First-principles data

At the HISS level, Ta2Si [P-3m1] (-1% biaxial strain in the (10-10) plane) shows an average volume per atom of 17.3 Å^3/atom.